r2SCAN+rVV10 run on Sn-substituted Pbca HfO2 (antipolar orthorhombic), Sn/(all cations) = 6.25%, epitaxially strained to the (001) plane of the polar phase at +2% biaxial strain, in its own lowest-energy orientation, single Hf30Sn2O64 SQS finished: effective coordination of Sn atoms = 6.8, average bond length of Sn = 2.145 Å, effective coordination of Hf atoms = 6.8, average bond length of Hf = 2.148 Å, effective coordination of O atoms = 3.4, average bond length of O = 2.146 Å